formula & symmetry & case & functional & remark & result \\
\hline
C₅Ta₃TiV & R3m & substitutional Hf impurity at the Ta site (site 3 of 3), sublattice concentration 1/12 & rev-vdW-DF2 & doubtful: the cells may differ in a second way, such as a distortion that only some of them made, so their differences needn't come from the stated change & density of states within about 0.4 eV of the Fermi level 0.337 states/eV per atom \\
CuGa₂Rh₄Y & P4/mmm & substitutional Cd impurity at the Ga site (14-fold site), sublattice concentration 1/8 & GGA-PBEsol & - & density of states within about 0.4 eV of the Fermi level 0.579 states/eV per atom \\
Al₂CN₅Ti₈ & P-3m1 & - & GGA-PBEsol & - & density of states within about 0.4 eV of the Fermi level 0.341 states/eV per atom; shear modulus (Hill average) 157.5 GPa; Young's modulus (Hill average) 377.5 GPa; elastic constant C11 424.5 GPa; elastic constant C12 98.68 GPa; elastic constant C13 112.8 GPa \\
In₃N₂Y₉ & P-3m1 & substitutional Cl impurity at the N site, sublattice concentration 1/4 & BEEF-vdW & - & density of states within about 0.4 eV of the Fermi level 0.752 states/eV per atom \\
CuSn₂Sr & Cmcm & (001) slab, 6.8 Å thick film & HSE & - & work function 4.09 eV \\
Co21B6Ge2 & Fm-3m & Pt substituting for Co (next to 12 Co), 1 in 21 & r²SCAN & - & density of states within about 0.4 eV of the Fermi level 0.854 states/eV per atom; spin polarisation near the Fermi level -48.01 %; net spin moment of the cell 22.71 μB; largest spin moment on one atom 1.500 μB \\
silver indium telluride (AgInTe₂) & I-42d & substitutional Gd impurity at the Ag site, sublattice concentration 1/8 & r²SCAN & doubtful & net spin moment of the cell 7.799 μB; largest spin moment on one atom 6.926 μB \\
FeLa₂LiO₆ & R-3 & substitutional Ir impurity at the Fe site, sublattice concentration 1/4 & GGA-PBEsol & not the ground state & net spin moment of the cell 11 μB; largest spin moment on one atom 2.126 μB \\
Ge₃Y₅ & Fmmm & neutral C in an interstitial position, 32-atom supercell & LDA & - & density of states within about 0.4 eV of the Fermi level 0.822 states/eV per atom \\
Ti4Nb3Pd & Pmmm & neutral Nb vacancy (8-fold site), 32-atom cell & r²SCAN & - & density of states within about 0.4 eV of the Fermi level 1.264 states/eV per atom \\
ordered Al₂Zr₀.₅Ti₀.₅O₅ & Amm2 & neutral vacant Al site (site 2 of 2), 48-atom supercell & GGA-PBEsol & doubtful: the cell isn't fully relaxed & net spin moment of the cell 3 μB; largest spin moment on one atom 0.554 μB \\
O₈Si₃Ti & P3m1 & - & BEEF-vdW & doubtful: it includes the strain energy of another functional's geometry & energy of formation -2.85 eV/atom \\
barium magnesium fluoride (BaMgF₄) & Cmcm & (010) slab, 14.4 Å thick film & r2SCAN-L & doubtful: it includes the strain energy of another functional's geometry & surface energy 0.34 J/m2 \\
CoNi₄Pt₅ & P4/mmm & - & GGA-PBEsol & - & elastic constant C13 195.6 GPa; elastic constant C33 321.9 GPa; elastic constant C44 136.9 GPa; largest spin moment on one atom 1.929 μB; Poisson's ratio (Hill average) 0.309 \\
PtS₂SnTe₂ & Imm2 & - & HSE & doubtful & calculated smallest direct gap 0.259 eV \\
TaMo3S6Se2 & P-6m2 & Cl substituting for S (site 3 of 3), 1 in 18 & PET-MAD-S 1.6 (machine-learned potential) & doubtful: it includes the strain energy of another functional's geometry & substitution energy 0.48 eV \\